Relaxed structures from a DFT study of these cases:
- an O vacancy with added H near the interface of amorphous HfO2 on amorphous SiO2 (model 2)
- an O vacancy near the interface of amorphous HfO2 on amorphous SiO2 (model 2)

They can include metastable forms and reference structures, such as a clean host or a free molecule. Learned potentials proposed many of the starting structures, and made any amorphous part.

A periodic cell (HHf40O149Si35, charge +3), relaxed in r2SCAN:
225
Lattice="11 0 0 0 11 0 0 0 24.807" pbc="T T T"
O 3.134 1.675 0.037
O 2.499 5.797 0.019
Hf 7.714 1.779 0.234
O 7.232 8.099 0.449
O 4.932 9.44 0.458
O 2.412 9.893 0.455
Hf 1.403 0.743 0.638
O 0.806 7.626 0.651
O 8.72 3.329 1.002
Hf 6.667 4.531 1.062
O 5.359 6.173 1.227
Hf 8.679 9.301 1.176
Hf 10.531 4.182 1.434
O 4.58 3.832 1.49
O 8.279 0.224 1.639
Hf 4.53 1.855 1.629
O 0.302 2.207 1.627
Hf 3.39 5.53 1.71
Hf 5.414 8.082 1.798
O 6.561 2.182 2.01
O 3.385 7.716 2.005
Hf 1.549 8.691 2.085
O 1.558 4.481 2.183
O 0.669 10.677 2.23
O 10.01 8.59 2.38
O 2.751 1.266 2.642
O 7.41 5.121 2.731
O 6.838 9.271 2.824
O 5.113 0.312 2.934
O 10.244 5.53 2.928
Hf 7.101 0.425 3.259
Hf 0.68 1.368 3.505
O 1.199 7.246 3.583
O 3.239 5.471 3.864
O 5.407 7.294 3.912
Hf 10.156 7.389 3.914
Hf 1.154 5.15 4.011
O 2.311 9.691 4.171
Hf 3.634 0.23 4.331
O 10.887 3.165 4.29
Hf 7.375 5.5 4.588
O 8.279 7.363 4.636
O 7.582 1.806 4.687
O 10.275 0.739 4.881
Hf 6.591 8.656 4.927
O 7.97 10.199 4.859
O 4.435 2.003 5.021
O 5.63 4.508 5.038
O 1.965 1.368 5.099
O 10.757 8.912 5.238
Hf 4.42 6.168 5.319
O 5.012 9.987 5.267
O 10.797 6.024 5.411
O 8.233 4.073 5.567
Hf 9.492 2.538 5.693
Hf 6.171 2.676 5.88
O 1.815 4.422 5.86
Hf 1.676 9.004 5.92
O 6.443 6.731 6.119
Hf 9.483 10.339 6.149
Hf 2.847 2.785 6.218
O 3.053 7.494 6.173
O 2.9 10.477 6.877
O 6.569 9.006 6.994
O 5.97 0.957 7.071
O 8.831 1.012 7.177
O 4.529 3.235 7.179
Hf 0.213 5.467 7.196
O 10.228 3.642 7.373
O 0.389 10.138 7.444
Hf 4.976 10.169 7.421
O 4.451 5.739 7.461
O 9.129 8.808 7.562
O 1.024 7.447 7.705
Hf 7.638 7.373 7.716
O 7.153 3.272 7.792
O 2.137 2.167 7.983
O 9.414 6.175 7.952
Hf 3.031 6.837 8.223
O 1.907 5.014 8.364
Hf 1.746 0.203 8.603
Hf 5.44 4.215 8.616
O 3.979 8.596 8.622
Hf 7.226 1.275 8.726
O 7.029 5.573 8.818
Hf 10.692 8.607 8.83
Hf 8.779 4.321 8.895
O 6.021 10.576 9.142
Hf 1.335 3.401 9.481
O 7.266 8.06 9.511
O 3.487 0.117 9.564
O 0.457 1.489 9.705
O 5.542 2.413 9.688
O 8.765 2.453 9.689
O 10.743 4.616 9.778
O 1.51 9.436 9.835
O 4.902 5.348 10.199
O 10.133 9.973 10.284
O 7.98 0.178 10.38
O 2.718 6.98 10.42
H 1.75 6.976 10.54
O 10.77 7.375 10.47
Hf 3.489 9.106 10.591
Hf 9.806 0.968 10.829
O 8.515 5.46 10.846
Hf 6.624 6.502 10.797
Hf 6.641 9.591 10.802
O 2.411 4.038 10.947
O 5.189 7.982 10.971
Hf 4.498 1.291 11.086
Hf 10.336 5.518 11.527
O 4.814 10.337 11.528
Hf 0.194 9.039 11.841
O 2.701 1.516 11.852
O 9.978 3.411 11.94
Hf 3.744 5.167 11.878
O 7.715 7.942 11.928
O 0.35 0.31 12.226
O 6.092 1.374 12.258
O 2.17 9.104 12.515
O 5.888 5.757 12.591
O 8.678 1.362 12.735
O 4.704 3.613 12.734
O 0.276 7.082 12.813
O 7.253 10.115 12.887
Si 1.601 1.111 12.962
O 7.502 3.691 12.95
Si 8.928 2.977 13.077
O 9.696 9.258 13.087
Si 7.193 0.728 13.167
Si 8.19 8.764 13.229
O 2.678 6.04 13.292
Si 6.053 4.315 13.358
O 0.319 4.873 13.626
O 1.072 2.39 13.783
Si 1.209 6.252 13.884
O 2.337 0.175 14.057
Si 2.346 9.575 14.118
O 9.626 3.117 14.523
Si 0.208 3.494 14.548
O 7.803 8.051 14.588
O 7.016 1.007 14.716
O 3.703 8.931 14.654
O 6.064 4.424 14.954
O 1.071 9.168 15.05
O 1.195 6.689 15.431
O 8.297 5.712 15.669
O 5.904 9.858 15.749
Si 6.087 0.44 15.921
O 4.614 1.124 15.923
Si 8.425 7.329 15.909
O 0.729 3.89 15.995
O 9.933 7.844 16.001
Si 4.594 8.934 16.004
Si 0.526 8.028 16.103
Si 7.103 4.707 16.178
O 5.09 7.441 16.301
O 7.64 3.319 16.784
O 2.59 2.415 16.938
O 7.545 7.713 17.208
O 3.727 9.485 17.24
O 6.847 0.853 17.277
Si 4.042 1.836 17.284
Si 1.349 3.335 17.389
O 6.3 5.423 17.376
Si 6.095 7.005 17.504
O 5.207 2.869 17.746
O 0.862 8.287 17.653
Si 6.77 2.396 17.801
O 0.123 2.598 18.166
O 1.942 4.47 18.386
O 3.9 0.783 18.494
Si 3.556 10.23 18.676
O 5.471 7.375 18.907
Si 0.781 9.087 19.09
O 2.046 10.065 19.152
O 10.498 10.074 19.189
O 7.369 2.421 19.271
O 9.591 4.349 19.519
Si 10.564 3.038 19.634
O 4.528 9.631 19.803
Si 2.056 4.393 20.016
O 8.116 10.951 20.13
Si 5.156 8.223 20.233
Si 8.113 1.538 20.392
O 9.699 1.907 20.374
O 0.782 8.126 20.393
Si 9.433 10.041 20.407
O 0.878 3.386 20.523
O 3.496 3.852 20.501
O 7.838 6.228 20.466
O 9.007 8.503 20.466
O 1.827 5.838 20.64
Si 9.058 5.207 20.791
O 6.502 8.499 21.055
O 4.198 7.342 21.175
Si 7.872 7.677 21.207
O 10.283 6.095 21.304
Si 0.724 6.795 21.314
O 5.916 4.158 21.608
O 7.345 1.933 21.761
O 10.065 10.439 21.843
Si 4.336 3.965 21.873
O 8.531 4.241 21.984
Si 7.171 3.447 22.334
O 4.188 2.497 22.615
O 3.861 5.285 22.711
Si 4.272 6.877 22.72
O 8.2 7.546 22.797
O 1.05 6.991 22.885
O 3.865 10.762 23.206
O 5.757 6.926 23.345
Si 10.017 10.86 23.387
O 3.474 8.071 23.525
O 8.856 0.931 23.74
Si 4.23 1.281 23.653
O 0.426 0.527 23.814
O 6.872 3.311 23.936
Si 7.229 7.037 23.977
Si 3.676 9.497 24.263
Si 1.054 6.415 24.406
O 9.698 9.61 24.391
O 5.534 1.232 24.665
O 10.954 5.232 24.674
O 7.699 5.682 24.66

A periodic cell (HHf40O149Si35, charge +2, net moment 1 μB), relaxed in r2SCAN:
225
Lattice="11 0 0 0 11 0 0 0 24.807" pbc="T T T"
O 3.115 1.669 0.013
Hf 7.692 1.769 0.289
O 4.94 9.408 0.444
O 2.403 9.888 0.445
O 7.228 8.071 0.47
Hf 1.396 0.73 0.663
O 0.727 7.645 0.71
O 8.693 3.335 1.041
Hf 6.659 4.529 1.075
O 5.332 6.173 1.154
Hf 8.634 9.281 1.244
O 4.564 3.833 1.433
Hf 10.516 4.189 1.453
Hf 4.513 1.854 1.615
O 0.27 2.206 1.645
Hf 3.378 5.535 1.604
O 8.229 0.213 1.694
Hf 5.393 8.053 1.817
O 3.363 7.748 1.949
O 6.524 2.209 2.027
O 1.549 4.481 2.143
Hf 1.543 8.689 2.133
O 0.647 10.655 2.237
O 9.878 8.525 2.493
O 2.733 1.255 2.588
O 7.384 5.242 2.705
O 5.089 0.28 2.884
O 6.805 9.226 2.858
O 10.244 5.48 2.981
Hf 7.054 0.379 3.317
Hf 0.658 1.375 3.523
O 3.254 5.662 3.649
O 1.139 7.256 3.612
O 5.398 7.197 3.918
Hf 1.25 5.165 3.988
Hf 10.087 7.3 3.998
O 2.286 9.623 4.154
Hf 3.603 0.177 4.279
O 0.009 3.185 4.399
Hf 7.188 5.518 4.583
O 7.559 1.782 4.691
O 10.194 0.752 4.79
O 8.236 7.293 4.855
O 7.864 10.153 4.92
O 1.98 1.291 5.049
O 4.461 1.887 5.047
O 5.502 4.418 5.033
Hf 6.448 8.613 4.993
O 10.691 8.872 5.268
O 4.938 9.986 5.27
Hf 4.24 6.007 5.372
O 8.127 4.07 5.469
O 10.943 5.96 5.475
O 2.424 4.523 5.62
Hf 9.447 2.574 5.665
Hf 6.176 2.647 5.935
Hf 1.634 8.927 5.92
Hf 9.447 10.35 6.116
Hf 2.904 2.722 6.179
O 6.233 6.666 6.151
O 3.018 7.447 6.225
O 2.782 10.344 6.886
O 6.334 8.933 7.048
O 6.027 0.895 7.053
O 8.894 1.071 7.121
O 4.517 3.112 7.265
O 10.05 3.769 7.297
Hf 0.059 5.572 7.344
O 8.906 8.903 7.535
O 0.292 10.08 7.479
Hf 4.849 10.241 7.506
O 4.377 5.672 7.664
Hf 7.46 7.354 7.723
O 1.817 2.147 7.758
O 7.141 3.253 7.776
O 0.967 7.504 7.764
O 9.392 6.423 8.085
O 1.808 4.987 8.203
Hf 2.958 6.827 8.315
Hf 1.686 0.129 8.637
Hf 7.272 1.23 8.717
Hf 5.38 4.143 8.744
Hf 10.461 8.545 8.747
O 7.024 5.531 8.793
O 3.925 8.576 8.798
Hf 8.737 4.269 8.918
O 3.592 0.508 9.059
O 6.024 10.598 9.149
Hf 1.452 3.338 9.37
O 7.132 8.064 9.508
O 10.775 4.562 9.637
O 0.506 1.511 9.743
O 5.801 2.346 9.705
O 8.806 2.421 9.683
O 3.384 3.529 10.025
O 1.684 9.535 10.033
O 10.231 10.003 10.179
O 8.027 0.114 10.363
O 2.891 6.662 10.447
O 5.219 5.258 10.486
O 10.704 7.418 10.459
Hf 9.825 0.954 10.826
Hf 4.407 1.281 10.784
O 8.63 5.396 10.777
Hf 3.481 8.678 10.825
Hf 6.554 9.591 10.798
Hf 6.823 6.487 10.922
O 5.307 7.925 11.268
O 4.576 10.301 11.264
Hf 10.503 5.47 11.421
Hf 3.55 4.945 11.489
Hf 0.246 9.016 11.733
O 2.693 1.677 11.784
O 7.924 8.08 11.805
O 9.977 3.428 11.975
O 5.935 1.272 12.13
O 0.394 0.349 12.203
O 2.157 8.952 12.629
O 8.629 1.357 12.68
O 6.564 5.94 12.814
O 0.334 7.038 12.776
Si 1.649 1.148 12.901
O 4.718 4.091 12.861
O 7.224 10.14 12.869
O 9.797 9.371 13.043
Si 7.096 0.775 13.06
Si 8.92 2.956 13.089
O 7.437 3.541 13.067
Si 8.289 8.864 13.157
Si 6.178 4.526 13.445
O 2.727 5.976 13.388
O 0.357 4.852 13.708
O 1.139 2.376 13.829
O 2.441 0.174 13.932
Si 1.155 6.255 13.921
H 3.402 6.006 14.084
Si 2.353 9.595 14.148
O 9.658 3.047 14.531
O 7.913 8.128 14.518
O 6.899 1.081 14.611
Si 0.228 3.449 14.583
O 3.691 8.92 14.718
O 6.112 4.542 15.057
O 1.113 9.298 15.163
O 1.25 6.783 15.428
O 8.377 5.79 15.704
O 5.905 9.902 15.731
Si 6.07 0.494 15.863
Si 8.475 7.417 15.863
O 4.582 1.14 15.962
O 0.728 3.867 16.041
O 9.985 7.917 16.014
Si 4.619 8.971 16.04
Si 0.565 8.114 16.143
Si 7.188 4.793 16.241
O 5.12 7.47 16.323
O 7.719 3.394 16.831
O 2.623 2.472 17.033
O 7.582 7.834 17.147
O 6.896 0.909 17.183
Si 4.075 1.872 17.332
O 3.787 9.516 17.303
Si 1.347 3.355 17.45
O 6.421 5.515 17.464
Si 6.17 7.093 17.515
O 5.262 2.902 17.741
O 0.899 8.308 17.701
Si 6.826 2.424 17.778
O 0.139 2.588 18.222
O 1.889 4.522 18.444
O 3.951 0.822 18.55
Si 3.59 10.271 18.731
O 5.555 7.509 18.906
Si 0.81 9.12 19.131
O 2.068 10.11 19.177
O 10.521 10.095 19.24
O 7.393 2.384 19.259
O 9.566 4.333 19.536
Si 10.558 3.038 19.679
O 4.529 9.677 19.887
Si 2.034 4.426 20.075
O 8.124 10.935 20.139
Si 5.193 8.269 20.269
Si 8.12 1.521 20.402
O 9.706 1.894 20.411
O 0.807 8.148 20.419
Si 9.439 10.03 20.444
O 3.483 3.868 20.518
O 7.817 6.233 20.497
O 9.017 8.488 20.466
O 0.858 3.415 20.578
O 1.828 5.856 20.744
Si 9.038 5.205 20.803
O 6.529 8.538 21.109
O 4.243 7.32 21.151
Si 7.884 7.683 21.24
O 10.271 6.102 21.275
Si 0.696 6.828 21.352
O 5.926 4.136 21.606
O 7.346 1.919 21.761
Si 4.346 3.957 21.882
O 10.029 10.408 21.9
O 8.53 4.232 21.997
Si 7.175 3.428 22.35
O 4.191 2.483 22.606
O 3.893 5.282 22.725
Si 4.291 6.878 22.71
O 8.227 7.546 22.823
O 0.927 7.085 22.923
O 3.868 10.747 23.201
O 5.778 6.95 23.317
Si 9.985 10.841 23.446
O 3.471 8.07 23.488
Si 4.221 1.266 23.65
O 0.393 0.524 23.845
O 8.819 0.913 23.781
O 6.871 3.283 23.944
Si 7.235 7.031 23.989
Si 3.673 9.482 24.267
Si 0.96 6.466 24.43
O 9.674 9.604 24.462
O 7.681 5.652 24.632
O 5.522 1.218 24.667
O 10.873 5.27 24.691
O 2.416 5.838 24.757

A periodic cell (HHf40O149Si35, charge +2, net moment 1 μB), relaxed in r2SCAN:
225
Lattice="11 0 0 0 11 0 0 0 24.807" pbc="T T T"
O 3.134 1.678 0.011
Hf 7.715 1.787 0.273
O 2.415 9.905 0.445
O 7.239 8.085 0.481
O 4.95 9.426 0.455
Hf 1.41 0.752 0.659
O 0.745 7.66 0.71
O 8.713 3.351 1.037
Hf 6.673 4.535 1.094
O 5.351 6.189 1.176
Hf 8.65 9.304 1.233
O 4.573 3.847 1.433
Hf 10.53 4.214 1.454
Hf 4.532 1.87 1.608
O 0.29 2.233 1.645
Hf 3.394 5.555 1.603
O 8.248 0.236 1.686
Hf 5.408 8.074 1.828
O 3.376 7.767 1.949
O 6.546 2.24 2.012
O 1.562 4.51 2.146
Hf 1.558 8.714 2.127
O 0.662 10.683 2.236
O 9.903 8.559 2.481
O 2.753 1.277 2.589
O 7.384 5.245 2.729
O 5.117 0.329 2.911
O 6.81 9.265 2.871
O 10.259 5.515 2.977
Hf 7.085 0.42 3.315
Hf 0.673 1.403 3.522
O 3.275 5.68 3.647
O 1.161 7.291 3.622
O 5.405 7.242 3.932
Hf 1.265 5.194 3.99
Hf 10.103 7.335 3.988
O 2.299 9.662 4.146
Hf 3.613 0.213 4.287
O 0.038 3.222 4.402
Hf 7.224 5.565 4.603
O 7.564 1.841 4.695
O 10.203 0.796 4.793
O 8.249 7.354 4.821
O 7.869 10.207 4.931
O 1.994 1.324 5.049
Hf 6.455 8.667 5.007
O 4.461 1.925 5.071
O 5.544 4.465 5.09
O 10.695 8.91 5.266
O 4.929 10.018 5.3
Hf 4.259 6.052 5.362
O 8.218 4.147 5.46
O 10.952 5.996 5.474
O 2.44 4.551 5.616
Hf 9.482 2.629 5.68
Hf 6.174 2.655 5.939
Hf 1.643 8.959 5.904
Hf 9.463 10.393 6.122
Hf 2.897 2.756 6.201
O 6.271 6.747 6.164
O 3.03 7.488 6.202
O 2.778 10.371 6.892
O 6.042 0.922 7.078
O 8.904 1.112 7.13
O 6.353 9.022 7.082
O 4.503 3.138 7.305
O 10.109 3.797 7.326
Hf 0.068 5.633 7.345
O 0.284 10.124 7.475
Hf 4.828 10.274 7.537
O 4.398 5.719 7.625
O 8.92 8.963 7.562
O 1.75 2.167 7.737
O 7.176 3.306 7.749
Hf 7.473 7.438 7.749
O 0.988 7.55 7.762
O 9.403 6.488 8.079
O 1.831 5.024 8.189
Hf 2.978 6.873 8.302
Hf 1.653 0.154 8.64
Hf 7.301 1.276 8.713
Hf 5.453 4.241 8.681
O 7.054 5.596 8.787
O 3.948 8.629 8.795
Hf 10.482 8.576 8.769
Hf 8.76 4.321 8.948
O 3.55 0.571 9.04
Hf 1.354 3.39 9.318
O 5.918 10.763 9.27
O 7.09 8.124 9.529
O 10.745 4.643 9.633
O 5.813 2.442 9.682
O 8.822 2.449 9.678
O 0.532 1.533 9.811
O 1.677 9.546 10.013
O 10.246 10.021 10.207
O 8.049 0.116 10.316
O 3.119 3.377 10.318
O 5.149 5.265 10.414
O 2.878 6.698 10.375
O 10.689 7.428 10.466
Hf 4.519 1.257 10.682
Hf 9.813 0.969 10.843
O 8.604 5.392 10.804
Hf 3.442 8.672 10.841
Hf 6.512 9.614 10.848
Hf 6.776 6.483 10.929
O 5.285 7.942 11.28
O 4.513 10.303 11.299
Hf 10.498 5.485 11.487
H 2.533 2.41 11.571
Hf 3.503 5.016 11.585
O 7.89 8.045 11.831
Hf 0.216 8.983 11.77
O 6.032 1.18 12.024
O 2.741 1.542 11.979
O 9.976 3.385 11.959
O 0.366 0.331 12.266
O 2.13 8.957 12.635
O 8.652 1.324 12.707
O 4.724 3.906 12.738
O 6.445 5.869 12.777
O 0.281 7.045 12.803
O 7.226 10.107 12.897
O 7.431 3.509 13.028
Si 7.122 0.742 13.066
Si 1.558 1.06 13.078
Si 8.915 2.943 13.083
O 9.769 9.358 13.063
O 2.687 5.931 13.18
Si 8.275 8.817 13.182
Si 6.112 4.431 13.399
O 0.323 4.853 13.682
Si 1.262 6.217 13.838
O 1.122 2.379 13.876
O 2.379 0.109 14.064
Si 2.328 9.507 14.19
O 9.638 3.051 14.529
O 7.908 8.082 14.541
O 6.838 1.089 14.588
Si 0.198 3.489 14.596
O 3.691 8.869 14.705
O 6.052 4.429 15.011
O 1.077 9.207 15.177
O 1.314 6.71 15.376
O 8.306 5.703 15.644
O 5.897 9.877 15.684
Si 6.033 0.466 15.846
Si 8.47 7.316 15.858
O 4.548 1.11 15.953
O 9.999 7.743 15.998
Si 4.63 8.921 16.016
O 0.695 3.887 16.055
Si 0.575 7.974 16.126
Si 7.119 4.715 16.193
O 5.151 7.441 16.32
O 7.679 3.332 16.798
O 2.603 2.469 17.014
O 6.864 0.859 17.169
O 7.609 7.734 17.164
Si 4.043 1.844 17.323
O 3.799 9.481 17.274
Si 1.337 3.36 17.447
O 6.374 5.442 17.427
Si 6.173 7.027 17.513
O 5.24 2.854 17.75
O 0.883 8.208 17.69
Si 6.803 2.374 17.767
O 0.137 2.582 18.222
O 3.902 0.788 18.532
O 1.888 4.514 18.451
Si 3.584 10.226 18.701
O 5.567 7.442 18.911
Si 0.801 9.056 19.097
O 2.064 10.037 19.138
O 7.395 2.344 19.239
O 10.523 10.05 19.214
O 9.573 4.327 19.539
Si 10.56 3.028 19.679
O 4.539 9.641 19.85
Si 2.037 4.41 20.08
O 8.14 10.914 20.144
Si 5.202 8.239 20.253
Si 8.122 1.501 20.396
O 9.705 1.885 20.409
O 0.799 8.114 20.408
Si 9.461 10.013 20.438
O 3.488 3.859 20.52
O 7.828 6.223 20.509
O 9.034 8.474 20.49
O 0.862 3.396 20.58
Si 9.047 5.193 20.81
O 1.833 5.834 20.763
O 6.533 8.522 21.097
O 4.247 7.313 21.158
Si 7.89 7.674 21.248
O 10.279 6.079 21.303
Si 0.701 6.811 21.358
O 5.934 4.138 21.596
O 7.34 1.911 21.749
Si 4.355 3.959 21.879
O 10.064 10.414 21.886
O 8.54 4.214 21.998
Si 7.177 3.421 22.34
O 4.21 2.485 22.605
O 3.906 5.279 22.73
Si 4.299 6.878 22.717
O 8.227 7.548 22.834
O 0.941 7.098 22.924
O 3.885 10.752 23.201
O 5.783 6.949 23.335
Si 10.005 10.853 23.43
O 3.486 8.077 23.496
Si 4.241 1.27 23.648
O 0.409 0.537 23.843
O 8.839 0.927 23.763
O 6.881 3.291 23.938
Si 7.241 7.035 24.003
Si 3.687 9.492 24.269
Si 0.976 6.482 24.429
O 9.686 9.619 24.45
O 5.541 1.223 24.667
O 10.888 5.288 24.691
O 7.694 5.661 24.653
O 2.432 5.853 24.755

A periodic cell (HHf40O149Si35, charge +2, net moment 1 μB), relaxed in r2SCAN:
225
Lattice="11 0 0 0 11 0 0 0 24.807" pbc="T T T"
O 3.122 1.666 0.01
Hf 7.699 1.764 0.283
O 4.941 9.407 0.443
O 2.405 9.884 0.44
O 7.231 8.074 0.473
Hf 1.402 0.732 0.664
O 0.731 7.638 0.711
O 8.702 3.329 1.033
Hf 6.661 4.521 1.081
O 5.339 6.171 1.159
Hf 8.643 9.289 1.227
O 4.562 3.832 1.428
Hf 10.519 4.191 1.44
Hf 4.518 1.853 1.61
O 0.275 2.209 1.643
Hf 3.38 5.536 1.591
O 8.23 0.213 1.696
Hf 5.396 8.054 1.817
O 3.364 7.75 1.943
O 6.529 2.216 2.016
O 1.551 4.486 2.134
Hf 1.546 8.691 2.127
O 0.644 10.656 2.232
O 9.875 8.527 2.483
O 2.736 1.254 2.585
O 7.384 5.216 2.718
O 5.094 0.295 2.894
O 6.793 9.229 2.866
O 10.247 5.487 2.964
Hf 7.058 0.384 3.324
Hf 0.65 1.377 3.523
O 3.252 5.671 3.633
O 1.137 7.265 3.619
O 5.398 7.189 3.92
Hf 1.248 5.171 3.978
Hf 10.079 7.302 3.987
O 2.281 9.633 4.143
Hf 3.602 0.186 4.282
O -0.001 3.186 4.398
Hf 7.186 5.514 4.592
O 7.547 1.789 4.701
O 10.188 0.752 4.797
O 8.227 7.293 4.839
O 7.857 10.156 4.923
O 1.977 1.301 5.042
O 5.494 4.417 5.037
Hf 6.446 8.612 4.993
O 4.459 1.888 5.063
O 10.677 8.879 5.256
O 4.931 9.981 5.274
Hf 4.235 6.004 5.356
O 8.115 4.07 5.498
O 10.922 5.95 5.461
O 2.435 4.531 5.601
Hf 9.443 2.575 5.675
Hf 1.618 8.938 5.899
Hf 6.172 2.658 5.961
Hf 9.436 10.35 6.122
Hf 2.902 2.731 6.176
O 6.229 6.664 6.16
O 3.004 7.453 6.202
O 2.772 10.355 6.871
O 6.016 0.901 7.067
O 8.874 1.069 7.127
O 6.339 8.939 7.051
O 4.502 3.117 7.282
O 10.048 3.751 7.312
Hf 0.016 5.576 7.333
O 8.915 8.882 7.543
O 0.276 10.108 7.465
Hf 4.843 10.239 7.5
O 1.802 2.149 7.743
O 4.362 5.679 7.684
Hf 7.442 7.349 7.74
O 0.927 7.515 7.736
O 7.115 3.27 7.807
O 9.322 6.361 8.072
O 1.774 5.004 8.168
Hf 2.927 6.846 8.264
Hf 1.671 0.15 8.616
Hf 7.263 1.233 8.73
Hf 5.326 4.144 8.795
O 3.907 8.587 8.771
Hf 10.471 8.586 8.767
Hf 8.706 4.285 8.936
O 6.965 5.539 8.855
O 3.573 0.495 9.072
O 6.016 10.59 9.152
Hf 1.42 3.362 9.346
O 7.138 8.059 9.528
O 10.747 4.587 9.649
O 0.51 1.52 9.745
O 5.783 2.337 9.723
O 8.797 2.423 9.681
O 3.336 3.556 10.005
O 1.644 9.513 9.995
O 10.217 10.026 10.197
O 8.007 0.125 10.387
O 2.852 6.678 10.385
O 10.664 7.422 10.448
O 5.198 5.188 10.603
Hf 9.823 0.982 10.838
Hf 4.396 1.274 10.784
O 8.598 5.381 10.828
Hf 3.46 8.707 10.798
Hf 6.552 9.585 10.8
Hf 6.777 6.477 10.933
O 5.269 7.913 11.224
O 4.573 10.3 11.272
Hf 10.481 5.479 11.447
Hf 3.402 5.061 11.476
O 2.732 1.713 11.837
O 7.881 8.06 11.838
Hf 0.227 9.002 11.75
O 10.008 3.353 11.952
O 0.393 0.398 12.22
O 5.904 1.29 12.17
O 2.157 8.978 12.605
O 8.608 1.345 12.687
O 6.455 5.945 12.849
O 0.312 7.06 12.758
Si 1.65 1.178 12.924
O 4.782 3.913 12.947
O 7.192 10.134 12.886
O 9.766 9.396 13.03
Si 7.079 0.768 13.071
Si 8.962 2.924 13.094
O 7.513 3.595 13.07
O 2.65 5.81 13.179
Si 8.268 8.863 13.171
Si 6.264 4.533 13.511
H 4.356 3.329 13.591
O 0.25 4.891 13.697
O 1.198 2.44 13.844
Si 1.239 6.221 13.824
O 2.431 0.186 13.944
Si 2.361 9.598 14.138
O 9.688 2.997 14.537
O 7.923 8.122 14.536
O 6.904 1.109 14.619
Si 0.235 3.491 14.578
O 3.713 8.951 14.697
O 6.141 4.465 15.104
O 1.118 9.292 15.142
O 1.324 6.778 15.337
O 8.371 5.767 15.7
O 5.915 9.925 15.719
Si 6.074 0.511 15.868
O 4.594 1.185 15.949
Si 8.507 7.395 15.863
O 0.731 3.914 16.037
O 10.029 7.849 15.979
Si 4.638 8.971 16.017
Si 0.612 8.059 16.089
Si 7.209 4.778 16.292
O 5.173 7.488 16.313
O 7.744 3.39 16.896
O 2.634 2.512 17.018
O 6.89 0.911 17.197
O 7.634 7.819 17.16
Si 4.072 1.89 17.334
O 3.811 9.513 17.288
Si 1.352 3.392 17.439
O 6.43 5.524 17.485
Si 6.202 7.111 17.515
O 0.924 8.268 17.659
Si 6.825 2.416 17.813
O 5.265 2.906 17.763
O 0.148 2.611 18.206
O 3.93 0.821 18.529
O 1.893 4.545 18.45
Si 3.594 10.262 18.712
O 5.586 7.537 18.902
Si 0.82 9.082 19.086
O 2.072 10.079 19.147
O 10.528 10.058 19.212
O 7.375 2.362 19.298
O 9.559 4.33 19.534
Si 10.563 3.042 19.666
O 4.536 9.688 19.881
Si 2.041 4.425 20.079
O 8.149 10.919 20.145
Si 5.21 8.286 20.267
Si 8.137 1.503 20.418
O 9.72 1.888 20.394
O 0.815 8.117 20.383
Si 9.467 10.014 20.437
O 3.49 3.857 20.513
O 7.819 6.233 20.51
O 9.036 8.476 20.483
O 0.86 3.414 20.569
Si 9.04 5.201 20.805
O 1.845 5.843 20.774
O 4.263 7.324 21.143
O 6.542 8.55 21.117
O 10.281 6.088 21.275
Si 0.702 6.822 21.347
Si 7.891 7.683 21.251
O 5.937 4.113 21.594
O 7.375 1.902 21.784
Si 4.356 3.949 21.874
O 10.062 10.409 21.888
O 8.537 4.226 22
Si 7.185 3.417 22.352
O 4.197 2.477 22.603
O 3.913 5.278 22.714
Si 4.304 6.876 22.701
O 8.235 7.542 22.833
O 0.922 7.103 22.918
O 3.872 10.743 23.197
O 5.787 6.944 23.32
Si 10.005 10.835 23.438
O 3.481 8.066 23.481
Si 4.227 1.261 23.647
O 0.406 0.527 23.842
O 8.832 0.897 23.785
O 6.874 3.284 23.945
Si 7.241 7.026 23.997
Si 3.676 9.478 24.262
Si 0.962 6.469 24.419
O 9.696 9.594 24.451
O 7.69 5.651 24.647
O 5.528 1.213 24.664
O 10.879 5.269 24.676
O 2.42 5.84 24.741
